Relaxed structures from a DFT study of interstitial C near the interface of Al2O3 on 4H-SiC(0001)

They can include metastable forms and reference structures, such as a clean host or a free molecule. Learned potentials proposed many of the starting structures, and made any amorphous part.

A periodic cell (Al50C76H4O81Si75), relaxed in r2SCAN:
286
Lattice="11.0974 0 0 -0.4268 11.0892 0 0.2194 0.2714 24.2736" pbc="T T T"
C 8.164 0.775 0.11
C 10.311 3.055 0.206
C 7.298 3.723 0.202
C 4.265 4.415 0.163
C 6.469 6.633 0.211
C 0.424 8.187 0.194
C 8.664 8.893 0.248
C 5.572 9.606 0.167
C 0.043 0.068 0.284
C 5.157 1.491 0.296
C 3.415 7.487 0.254
C 2.572 10.453 0.271
C 2.199 2.312 0.361
C 1.276 5.212 0.363
C 9.444 5.956 0.412
Si 4.723 6.164 0.747
Si 6.468 0.242 0.788
Si 8.589 2.496 0.778
Si 5.59 3.244 0.824
Si 6.875 8.377 0.775
Si 8.984 10.66 0.844
Si 0.443 1.817 0.871
Si 7.714 5.425 0.887
Si 1.687 6.993 0.85
Si 3.907 9.181 0.882
Si 0.857 9.873 0.875
Si 3.474 1.047 0.969
Si 2.621 4.03 0.987
Si 10.689 4.717 1.036
Si 9.9 7.675 0.972
C 6.447 0.269 2.708
C 8.579 2.491 2.708
C 5.579 3.237 2.73
C 4.711 6.197 2.685
C 6.885 8.412 2.694
C 9.004 10.64 2.741
C 3.451 1.028 2.813
C 0.472 1.776 2.766
C 2.595 3.995 2.832
C 7.711 5.443 2.769
C 1.728 6.941 2.759
C 9.863 7.679 2.825
C 3.868 9.175 2.758
C 0.894 9.897 2.767
C 10.699 4.714 2.866
Si 6.869 1.999 3.349
Si 5.163 7.918 3.338
Si 1.734 0.529 3.408
Si 9.848 1.273 3.379
Si 3.887 2.759 3.42
Si 0.888 3.484 3.45
Si 8.978 4.203 3.408
Si 5.992 4.965 3.361
Si 3.02 5.73 3.397
Si 0.039 6.45 3.448
Si 8.14 7.178 3.382
Si 2.166 8.661 3.4
Si 10.277 9.412 3.407
Si 7.295 10.137 3.358
Si 4.322 10.88 3.399
C 5.152 7.914 5.249
C 1.733 0.522 5.299
C 9.847 1.267 5.278
C 6.854 1.997 5.26
C 3.868 2.743 5.301
C 0.883 3.479 5.327
C 8.987 4.207 5.287
C 5.988 4.961 5.253
C 3.009 5.707 5.287
C 0.032 6.442 5.328
C 8.135 7.181 5.268
C 2.165 8.653 5.297
C 10.273 9.406 5.297
C 7.287 10.135 5.257
C 4.303 10.871 5.29
Si 6.436 0.271 5.903
Si 3.444 1.013 5.918
Si 0.453 1.752 5.928
Si 8.557 2.488 5.904
Si 5.577 3.237 5.897
Si 2.591 3.98 5.933
Si 10.69 4.712 5.938
Si 7.705 5.448 5.865
Si 4.714 6.19 5.892
Si 1.741 6.93 5.943
Si 9.837 7.676 5.916
Si 6.856 8.415 5.883
Si 3.877 9.141 5.914
Si 0.885 9.883 5.925
Si 8.987 10.634 5.907
C 7.706 5.446 7.719
C 6.425 0.259 7.798
C 3.441 1.006 7.803
C 0.451 1.748 7.813
C 8.548 2.488 7.789
C 5.57 3.234 7.779
C 2.583 3.972 7.823
C 10.68 4.713 7.825
C 4.705 6.18 7.77
C 1.739 6.917 7.833
C 9.832 7.673 7.799
C 6.852 8.409 7.766
C 3.871 9.132 7.815
C 0.884 9.868 7.812
C 8.98 10.633 7.799
Si 6.423 6.657 8.335
Si 8.116 0.772 8.435
Si 5.155 1.507 8.416
Si 2.166 2.241 8.44
Si 10.251 2.978 8.432
Si 7.273 3.751 8.387
Si 4.297 4.465 8.444
Si 9.371 5.952 8.427
Si 0.444 8.136 8.446
Si 8.555 8.906 8.421
Si 5.578 9.615 8.443
Si 2.592 10.37 8.445
Si 10.7 11.103 8.425
Si 1.293 5.194 8.47
Si 3.456 7.401 8.472
C 6.545 6.57 10.151
C 8.091 0.806 10.345
C 5.176 1.514 10.292
C 2.168 2.23 10.345
C 10.236 2.966 10.319
C 7.297 3.918 10.277
C 4.274 4.426 10.348
C 9.203 5.927 10.334
C 0.428 8.101 10.34
C 8.559 8.937 10.326
C 10.704 11.088 10.308
C 1.254 5.177 10.381
C 3.47 7.374 10.382
C 5.594 9.562 10.381
C 2.597 10.367 10.352
C 7.66 5.49 10.641
Si 3.473 1.022 10.947
Si 0.445 1.735 10.895
Si 8.504 2.571 10.896
Si 5.606 3.259 10.933
Si 6.906 8.283 10.858
Si 0.875 9.839 10.936
Si 8.978 10.673 10.914
Si 6.396 0.244 10.975
Si 2.564 3.947 10.968
Si 10.581 4.711 10.957
Si 1.724 6.884 10.987
Si 9.79 7.668 10.976
Si 3.861 9.097 10.971
Si 4.753 6.077 11.114
Si 6.9 5.868 12.288
H 0.477 1.686 12.368
O 10.523 4.692 12.541
H 3.971 6.01 12.492
O 7.052 7.696 12.47
O 6.178 0.236 12.599
O 3.617 1.088 12.62
O 8.377 2.554 12.563
O 5.59 3.106 12.608
O 2.692 3.89 12.643
O 9.778 7.921 12.641
O 3.74 9.21 12.63
O 0.866 9.675 12.586
O 9.085 10.756 12.553
O 1.735 6.902 12.65
O 8.176 5.691 13.334
Al 4.252 10.81 13.49
Al 3.9 2.8 13.606
Al 9.347 4.139 13.728
Al 2.016 8.485 13.675
Al 10.272 9.504 13.676
Al 9.605 1.065 13.766
Al 6.904 2.385 13.79
Al 2.67 5.469 13.837
Al 8.378 7.477 13.782
O 10.349 2.644 14.116
O 10.58 11.187 14.377
O 7.979 1.013 14.571
O 5.114 1.866 14.629
O 8.757 9.02 14.647
O 2.742 10.203 14.602
O 3.974 4.378 14.708
O 2.921 7.136 14.719
O 2.136 1.811 14.794
O 7.754 3.689 14.761
O 0.493 8.763 14.787
O 1.337 4.621 14.926
Al 1.184 11.177 14.88
Al 0.75 2.894 15.003
O 5.215 10.392 15.125
O 9.839 5.174 15.175
O 7.75 6.947 15.431
Al 7.995 5.185 15.758
Al 6.693 11.209 15.773
Al 0.244 5.525 15.99
Al 3.867 9.635 16.072
Al 4.76 1.433 16.283
Al 8.197 8.503 16.314
Al 4.451 4.441 16.403
Al 2.874 7.199 16.48
O 11.032 2.445 16.595
Al 0.421 8.668 16.615
O 0.656 10.778 16.604
O 1.023 6.939 16.657
O 6.225 4.461 16.779
O 4.557 8.021 16.847
O 2.348 8.933 16.848
O 6.43 1.437 16.873
O 7.4 10.09 16.926
O 3.523 11.149 17.023
O 4.066 2.826 17.142
O 9.759 8.569 17.17
O 3.271 5.57 17.261
O 8.858 5.078 17.382
Al 0.285 1.028 17.584
O 0.383 4.744 17.647
Al 6.902 3.016 17.657
Al 10.067 3.612 17.712
O 7.316 7.541 17.817
Al 1.964 10.501 17.857
O 8.574 2.631 18.055
Al 5.633 7.803 18.246
O 1.903 1.167 18.385
Al 1.91 5.217 18.426
Al 8.632 6.503 18.4
O 9.725 11.251 18.55
Al 3.327 2.183 18.608
O 0.621 9.111 18.611
Al 7.128 10.344 18.708
O 5.555 9.518 18.902
Al 9.937 9.134 18.988
O 10.687 2.619 19.178
O 2.418 3.613 19.228
O 6.201 3.48 19.341
Al 9.185 1.484 19.379
O 9.833 7.277 19.425
O 2.702 10.063 19.371
O 4.641 1.217 19.465
O 5.354 6.469 19.531
O 7.395 0.849 19.553
O 8.222 9.363 19.624
O 1.71 6.477 19.693
Al 4.321 10.5 19.686
O 8.134 5.54 19.804
Al 1.811 8.448 19.821
Al 6.475 5.133 19.948
Al 1.041 2.86 20.098
Al 5.968 2.063 20.43
O 3.429 8.176 20.566
Al 9.442 6.311 20.931
O 1.532 1.385 21.034
O 10.237 9.721 20.955
Al 4.421 6.912 21.079
O 9.638 1.197 21.188
O 0.667 4.197 21.166
Al 1.499 5.828 21.43
Al 8.537 9.207 21.41
O 4.53 10.362 21.447
Al 11.17 0.291 21.478
O 1.391 9.069 21.512
O 4.434 2.571 21.587
O 3.415 5.486 21.603
O 11.023 6.854 21.74
O 8.288 7.42 21.715
O 7.219 2.354 21.786
O 6.438 5.155 21.786
O 5.739 7.901 21.852
O 9.249 4.701 22.018
Al 3.043 9.343 22.029
O 7.285 10.381 21.96
Al 3.005 1.445 22.112
Al 8.277 0.961 22.369
Al 7.657 3.969 22.515
Al 0.005 8.538 22.519
Al 5.774 9.617 22.478
Al 3.938 4.07 22.602
Al 6.888 6.797 22.56
Al 10.84 4.192 22.721
O 2.746 10.958 23.021
O 0.386 0.347 23.134
O 3.51 8.019 23.094
O 9.374 9.16 23.111
O 2.604 2.814 23.162
O 1.223 5.242 23.208
H 5.35 1.753 23.476
H 9.719 6.277 23.599

A periodic cell (Al50C76H4O81Si75), relaxed in r2SCAN:
286
Lattice="11.0974 0 0 -0.4268 11.0892 0 0.2194 0.2714 24.2736" pbc="T T T"
C 8.178 0.766 0.114
C 10.327 3.045 0.2
C 7.316 3.716 0.2
C 4.284 4.408 0.157
C 6.483 6.627 0.212
C 0.436 8.175 0.196
C 5.585 9.599 0.172
C 0.056 0.053 0.28
C 5.174 1.482 0.299
C 3.428 7.481 0.254
C 8.675 8.882 0.251
C 2.585 10.444 0.276
C 2.214 2.304 0.361
C 1.292 5.203 0.359
C 9.459 5.947 0.411
Si 4.738 6.159 0.749
Si 6.485 0.234 0.795
Si 8.607 2.488 0.778
Si 5.609 3.236 0.823
Si 1.703 6.983 0.85
Si 6.889 8.37 0.782
Si 8.998 10.65 0.849
Si 0.458 1.803 0.862
Si 7.73 5.419 0.888
Si 3.922 9.174 0.887
Si 0.871 9.862 0.877
Si 3.491 1.039 0.969
Si 2.641 4.023 0.982
Si 10.705 4.706 1.032
Si 9.912 7.666 0.975
C 6.471 0.263 2.716
C 8.602 2.486 2.709
C 5.605 3.232 2.728
C 4.732 6.194 2.688
C 6.905 8.407 2.702
C 9.022 10.632 2.748
C 3.474 1.022 2.813
C 0.493 1.759 2.754
C 2.626 3.99 2.824
C 7.73 5.439 2.772
C 1.751 6.933 2.756
C 9.88 7.672 2.827
C 3.889 9.168 2.763
C 0.914 9.886 2.767
C 10.721 4.702 2.862
Si 5.186 7.913 3.348
Si 1.758 0.517 3.406
Si 9.871 1.268 3.384
Si 6.895 1.995 3.353
Si 3.918 2.752 3.418
Si 0.922 3.464 3.423
Si 8.995 4.199 3.41
Si 6.011 4.96 3.363
Si 3.044 5.725 3.4
Si 0.061 6.445 3.438
Si 8.158 7.172 3.392
Si 2.187 8.654 3.402
Si 10.299 9.405 3.411
Si 7.317 10.128 3.372
Si 4.346 10.875 3.401
C 1.767 0.506 5.297
C 9.875 1.266 5.289
C 6.89 1.998 5.264
C 3.913 2.737 5.301
C 0.939 3.447 5.282
C 9.007 4.213 5.293
C 6.004 4.959 5.256
C 3.039 5.707 5.296
C 0.059 6.435 5.309
C 8.154 7.179 5.281
C 5.18 7.915 5.263
C 2.191 8.647 5.297
C 10.3 9.4 5.3
C 7.314 10.128 5.275
C 4.334 10.87 5.289
Si 6.467 0.274 5.907
Si 3.477 1.009 5.915
Si 0.494 1.738 5.922
Si 8.587 2.494 5.92
Si 5.62 3.236 5.91
Si 2.631 3.968 5.918
Si 10.757 4.677 5.866
Si 7.703 5.454 5.88
Si 4.744 6.197 5.912
Si 1.757 6.927 5.94
Si 9.864 7.671 5.917
Si 6.881 8.409 5.919
Si 3.902 9.144 5.914
Si 0.911 9.871 5.934
Si 9.016 10.628 5.921
C 10.799 4.64 7.7
C 6.46 0.277 7.795
C 3.48 1.008 7.798
C 0.504 1.727 7.807
C 8.588 2.504 7.818
C 5.63 3.244 7.8
C 2.641 3.962 7.802
C 7.683 5.467 7.75
C 4.734 6.202 7.803
C 1.747 6.92 7.833
C 9.846 7.633 7.801
C 6.874 8.417 7.819
C 3.894 9.148 7.809
C 0.906 9.848 7.825
C 9.015 10.623 7.812
Si 9.446 5.813 8.23
Si 8.153 0.775 8.441
Si 5.19 1.52 8.419
Si 2.214 2.241 8.434
Si 10.317 2.963 8.414
Si 4.343 4.466 8.427
Si 1.355 5.182 8.435
Si 3.448 7.43 8.449
Si 2.613 10.38 8.445
Si 10.736 11.092 8.435
Si 7.329 3.777 8.461
Si 6.434 6.697 8.451
Si 0.439 8.116 8.483
Si 8.586 8.889 8.463
Si 5.598 9.649 8.456
C 9.764 5.557 9.934
C 8.126 0.826 10.341
C 5.195 1.55 10.294
C 2.236 2.25 10.35
C 10.342 2.91 10.313
C 4.368 4.47 10.324
C 6.311 6.759 10.344
C 3.397 7.459 10.346
C 2.622 10.414 10.348
C 10.747 11.079 10.324
C 7.331 3.849 10.394
C 1.472 5.159 10.355
C 0.449 8.139 10.407
C 8.553 8.991 10.362
C 5.575 9.675 10.36
C 9.084 6.387 10.74
Si 0.53 1.7 10.906
Si 8.586 2.554 10.903
Si 5.645 3.259 10.923
Si 2.707 3.958 10.947
Si 10.911 4.591 10.899
Si 4.66 6.228 10.935
Si 8.999 10.712 10.928
Si 6.417 0.305 10.983
Si 3.517 1.047 10.96
Si 1.734 6.897 10.985
Si 6.837 8.451 11.002
Si 3.874 9.164 10.957
Si 0.937 9.871 10.97
Si 7.514 5.621 11.149
Si 9.857 7.918 11.206
H 0.565 1.666 12.383
O 10.565 4.748 12.447
H 4.636 6.185 12.431
O 6.199 0.333 12.613
O 3.664 1.146 12.639
O 8.46 2.491 12.57
O 5.629 3.205 12.599
O 2.803 3.997 12.633
O 6.882 8.319 12.605
O 3.769 9.249 12.615
O 0.965 9.729 12.614
O 9.083 10.821 12.567
O 1.827 6.86 12.652
O 7.871 5.729 12.772
O 9.731 8.081 12.837
Al 4.272 10.822 13.477
Al 4.027 2.913 13.572
Al 9.38 4.186 13.635
Al 8.053 7.535 13.641
Al 9.567 1.159 13.743
Al 2.021 8.536 13.681
Al 6.92 2.421 13.781
Al 10.069 9.572 13.847
Al 2.574 5.463 13.92
O 10.37 2.716 14.101
O 10.465 11.235 14.464
O 7.977 1.093 14.617
O 5.171 1.999 14.65
O 7.776 3.81 14.612
O 2.751 10.165 14.615
O 3.956 4.438 14.725
O 2.881 7.14 14.73
O 8.552 9.085 14.709
O 0.462 8.906 14.822
O 2.062 1.706 14.867
Al 1.103 11.068 14.88
Al 0.74 2.839 15.046
O 1.285 4.595 14.95
O 9.783 5.316 15.015
O 5.18 10.497 15.147
O 7.64 6.89 15.293
Al 7.974 5.189 15.724
Al 6.724 11.209 15.782
Al 0.153 5.539 15.966
Al 3.848 9.651 16.08
Al 4.773 1.413 16.252
Al 8.115 8.453 16.302
Al 4.464 4.442 16.412
Al 2.846 7.208 16.489
O 10.968 2.432 16.614
O 0.975 6.947 16.609
Al 0.381 8.674 16.648
O 0.607 10.741 16.645
O 6.255 4.435 16.762
O 4.549 8.035 16.83
O 6.429 1.423 16.897
O 2.333 8.928 16.878
O 7.351 10.067 16.96
O 3.497 11.162 17.038
O 4.081 2.819 17.131
O 9.7 8.508 17.169
O 8.925 5.108 17.301
O 3.264 5.577 17.261
Al 0.249 1.008 17.584
O 0.373 4.741 17.625
Al 6.869 2.99 17.688
Al 10.062 3.607 17.741
O 7.289 7.479 17.754
Al 1.944 10.505 17.864
O 8.549 2.671 18.101
Al 5.619 7.799 18.233
O 1.871 1.168 18.387
Al 1.902 5.196 18.415
Al 8.653 6.502 18.364
Al 3.321 2.161 18.579
O 0.583 9.083 18.616
O 9.681 11.25 18.555
Al 7.105 10.342 18.726
O 5.534 9.5 18.917
Al 9.903 9.112 18.995
O 10.674 2.618 19.199
O 2.416 3.597 19.209
Al 9.166 1.489 19.399
O 6.168 3.476 19.352
O 9.827 7.262 19.427
O 2.67 10.059 19.382
O 4.623 1.205 19.472
O 5.357 6.469 19.524
O 7.378 0.848 19.569
O 8.186 9.324 19.624
O 1.702 6.46 19.681
Al 4.296 10.487 19.689
O 8.143 5.513 19.753
Al 1.788 8.436 19.823
Al 6.479 5.13 19.941
Al 1.049 2.837 20.092
Al 5.948 2.055 20.444
O 3.41 8.164 20.567
Al 9.44 6.288 20.919
O 10.214 9.711 20.938
O 1.53 1.369 21.04
Al 4.42 6.91 21.071
O 9.634 1.189 21.197
O 0.684 4.179 21.163
Al 1.506 5.814 21.421
Al 8.526 9.185 21.412
O 4.521 10.348 21.449
Al 11.164 0.272 21.475
O 1.375 9.063 21.515
O 4.438 2.559 21.594
O 3.423 5.478 21.595
O 11.024 6.837 21.733
O 8.284 7.394 21.702
O 7.217 2.344 21.791
O 6.456 5.148 21.777
O 5.738 7.89 21.851
O 9.258 4.684 22.001
Al 3.031 9.335 22.032
O 7.283 10.368 21.964
Al 3.006 1.435 22.113
Al 8.275 0.949 22.376
Al 7.667 3.958 22.512
Al 0.003 8.515 22.528
Al 5.768 9.607 22.482
Al 3.944 4.062 22.601
Al 6.889 6.786 22.561
Al 10.852 4.182 22.713
O 2.746 10.951 23.025
O 0.38 0.301 23.13
O 3.518 8.017 23.095
O 9.372 9.129 23.109
O 2.611 2.808 23.16
O 1.234 5.236 23.203
H 5.37 1.741 23.478
H 9.731 6.269 23.597

A periodic cell (Al50C76H4O81Si75), relaxed in r2SCAN:
286
Lattice="11.0974 0 0 -0.4268 11.0892 0 0.2194 0.2714 24.2736" pbc="T T T"
C 8.157 0.765 0.117
C 10.306 3.048 0.203
C 7.294 3.715 0.203
C 4.261 4.407 0.167
C 6.465 6.624 0.213
C 0.418 8.175 0.201
C 5.566 9.597 0.176
C 0.036 0.054 0.288
C 5.152 1.481 0.303
C 3.409 7.48 0.266
C 8.656 8.88 0.251
C 2.566 10.444 0.28
C 2.193 2.305 0.368
C 1.273 5.207 0.374
C 9.438 5.946 0.414
Si 6.464 0.232 0.799
Si 8.585 2.488 0.781
Si 5.586 3.234 0.828
Si 4.718 6.157 0.754
Si 6.869 8.367 0.785
Si 8.976 10.649 0.849
Si 0.436 1.806 0.869
Si 7.709 5.416 0.893
Si 1.683 6.984 0.863
Si 3.902 9.172 0.894
Si 0.852 9.863 0.882
Si 3.47 1.038 0.975
Si 2.617 4.022 0.995
Si 10.684 4.706 1.042
Si 9.893 7.664 0.978
C 6.444 0.257 2.719
C 8.577 2.482 2.714
C 5.577 3.226 2.734
C 4.708 6.188 2.693
C 6.88 8.4 2.704
C 8.995 10.629 2.745
C 3.448 1.018 2.818
C 0.466 1.762 2.765
C 2.594 3.986 2.838
C 7.706 5.432 2.777
C 1.726 6.93 2.767
C 9.857 7.668 2.83
C 3.865 9.164 2.769
C 0.891 9.886 2.77
C 10.693 4.701 2.871
Si 1.73 0.518 3.412
Si 9.845 1.262 3.386
Si 6.869 1.988 3.356
Si 3.886 2.748 3.424
Si 0.885 3.469 3.449
Si 8.971 4.194 3.421
Si 5.987 4.955 3.369
Si 3.02 5.72 3.408
Si 8.133 7.166 3.394
Si 5.16 7.907 3.352
Si 2.161 8.651 3.408
Si 10.274 9.404 3.406
Si 7.291 10.121 3.372
Si 4.319 10.87 3.407
Si 0.035 6.439 3.45
C 1.732 0.51 5.301
C 9.845 1.254 5.288
C 6.859 1.984 5.266
C 3.871 2.729 5.304
C 0.886 3.461 5.322
C 8.979 4.201 5.305
C 5.979 4.948 5.261
C 3.012 5.697 5.302
C 0.028 6.429 5.323
C 8.128 7.168 5.281
C 5.151 7.903 5.266
C 2.16 8.641 5.301
C 10.273 9.403 5.287
C 7.284 10.116 5.275
C 4.301 10.861 5.296
Si 6.435 0.259 5.911
Si 3.441 1.001 5.921
Si 0.454 1.738 5.937
Si 8.561 2.477 5.918
Si 5.581 3.22 5.899
Si 2.592 3.963 5.932
Si 10.698 4.695 5.931
Si 7.684 5.44 5.889
Si 4.718 6.183 5.914
Si 1.731 6.917 5.946
Si 9.839 7.679 5.905
Si 6.855 8.394 5.918
Si 3.871 9.132 5.919
Si 0.88 9.872 5.929
Si 8.985 10.617 5.92
C 6.424 0.249 7.799
C 3.437 0.993 7.806
C 0.455 1.732 7.824
C 8.561 2.472 7.809
C 5.578 3.213 7.782
C 2.591 3.95 7.818
C 10.703 4.689 7.81
C 7.679 5.434 7.752
C 4.71 6.177 7.806
C 1.724 6.9 7.834
C 9.837 7.676 7.761
C 6.848 8.388 7.816
C 3.861 9.126 7.814
C 0.879 9.855 7.813
C 8.978 10.61 7.81
Si 9.399 5.946 8.35
Si 8.121 0.747 8.444
Si 5.149 1.487 8.418
Si 7.281 3.714 8.401
Si 4.303 4.443 8.425
Si 6.418 6.661 8.436
Si 2.58 10.362 8.45
Si 10.694 11.083 8.434
Si 2.168 2.224 8.451
Si 10.269 2.974 8.452
Si 1.305 5.169 8.466
Si 3.425 7.402 8.456
Si 0.426 8.124 8.454
Si 8.558 8.878 8.474
Si 5.567 9.612 8.456
C 9.146 6.154 10.081
C 8.091 0.766 10.345
C 5.145 1.49 10.294
C 10.278 2.934 10.341
C 7.276 3.705 10.308
C 4.328 4.426 10.319
C 10.697 11.052 10.313
C 2.18 2.221 10.375
C 1.378 5.134 10.371
C 6.356 6.654 10.359
C 3.393 7.398 10.357
C 0.421 8.097 10.354
C 8.53 8.938 10.375
C 5.546 9.599 10.36
C 2.574 10.367 10.359
Si 7.683 5.443 10.794
Si 0.459 1.67 10.918
Si 8.551 2.478 10.901
Si 5.597 3.196 10.911
Si 4.676 6.167 10.949
Si 0.868 9.817 10.941
Si 8.961 10.648 10.935
Si 6.379 0.239 10.973
Si 3.466 1.004 10.969
Si 2.661 3.937 10.954
Si 1.696 6.869 10.985
Si 6.836 8.375 10.987
Si 3.836 9.111 10.961
Si 9.808 7.675 11.067
Si 10.966 4.467 11.216
C 9.849 5.845 11.384
O 8.627 5.394 12.288
H 0.466 1.592 12.392
H 4.648 6.13 12.442
O 6.16 0.236 12.594
O 3.635 1.107 12.646
O 8.471 2.474 12.572
O 5.613 3.168 12.587
O 2.821 3.998 12.632
O 6.822 8.209 12.604
O 3.705 9.2 12.623
O 0.866 9.656 12.595
O 9.073 10.804 12.57
O 1.802 6.835 12.655
O 9.627 8.131 12.737
O -0.003 4.072 12.759
Al 4.247 10.78 13.469
Al 3.975 2.879 13.602
Al 9.471 4.054 13.615
Al 8.109 7.941 13.699
Al 1.999 8.485 13.679
Al 10.257 9.571 13.713
Al 9.546 1.067 13.798
Al 6.916 2.479 13.785
Al 2.568 5.437 13.935
O 10.198 2.588 14.393
O 10.587 11.225 14.384
O 7.745 3.952 14.494
O 7.912 1.107 14.607
O 2.726 10.19 14.604
O 5.164 1.995 14.661
O 3.954 4.428 14.734
O 2.883 7.122 14.734
O 8.643 9.289 14.741
O 2.112 1.818 14.82
O 0.46 8.774 14.797
O 9.86 5.304 14.936
Al 1.182 11.191 14.89
Al 0.717 2.881 15.036
O 1.324 4.607 15.041
O 5.18 10.45 15.13
O 7.766 7.004 15.194
Al 8.119 5.293 15.602
Al 6.677 11.23 15.785
Al 0.164 5.554 15.998
Al 3.846 9.652 16.074
Al 4.751 1.45 16.273
Al 8.174 8.552 16.315
Al 4.446 4.443 16.427
Al 2.855 7.203 16.494
Al 0.405 8.675 16.619
O 0.641 10.765 16.613
O 11.084 2.464 16.69
O 0.992 6.95 16.657
O 6.212 4.429 16.784
O 4.552 8.04 16.83
O 6.408 1.437 16.911
O 2.337 8.933 16.858
O 7.356 10.111 16.962
O 3.494 11.168 17.017
O 4.036 2.826 17.15
O 8.955 5.163 17.225
O 9.736 8.55 17.171
O 3.265 5.585 17.285
Al 0.28 1.001 17.597
Al 6.867 3.016 17.683
O 0.35 4.782 17.676
O 7.313 7.508 17.699
Al 10.086 3.612 17.755
Al 1.954 10.494 17.867
O 8.556 2.699 18.076
Al 5.642 7.812 18.215
Al 8.663 6.52 18.334
O 1.882 1.14 18.421
Al 1.898 5.213 18.431
Al 3.306 2.167 18.609
O 0.602 9.116 18.616
O 9.694 11.272 18.56
Al 7.112 10.365 18.731
O 5.55 9.509 18.916
Al 9.923 9.13 19.003
O 10.647 2.653 19.247
O 2.397 3.602 19.227
Al 9.167 1.513 19.401
O 6.175 3.481 19.362
O 9.829 7.278 19.413
O 2.701 10.039 19.369
O 4.624 1.206 19.48
O 5.381 6.488 19.514
O 7.388 0.869 19.565
O 8.195 9.338 19.613
O 8.157 5.513 19.71
O 1.701 6.477 19.697
Al 4.312 10.489 19.698
Al 1.798 8.441 19.827
Al 6.492 5.138 19.927
Al 1.031 2.86 20.121
Al 5.939 2.068 20.451
O 3.411 8.162 20.585
Al 9.438 6.296 20.902
O 10.211 9.716 20.942
O 1.514 1.382 21.054
Al 4.429 6.906 21.061
O 9.621 1.189 21.205
O 0.677 4.204 21.181
Al 1.502 5.833 21.436
Al 8.518 9.189 21.406
Al 11.152 0.281 21.483
O 1.372 9.07 21.515
O 4.517 10.35 21.458
O 4.42 2.565 21.598
O 3.423 5.483 21.597
O 11.011 6.847 21.735
O 8.271 7.396 21.68
O 7.203 2.346 21.798
O 6.461 5.158 21.763
O 5.73 7.891 21.86
O 9.243 4.694 21.996
Al 3.027 9.333 22.041
O 7.271 10.368 21.96
Al 2.992 1.438 22.124
Al 8.26 0.949 22.379
Al 7.655 3.962 22.514
Al -0.006 8.525 22.529
Al 5.76 9.605 22.49
Al 3.924 4.066 22.608
Al 6.886 6.788 22.561
Al 10.834 4.203 22.723
O 2.736 10.952 23.029
O 0.369 0.291 23.137
O 3.499 8.018 23.11
O 9.353 9.122 23.108
O 2.593 2.811 23.168
O 1.222 5.25 23.216
H 5.349 1.739 23.483
H 9.709 6.268 23.6
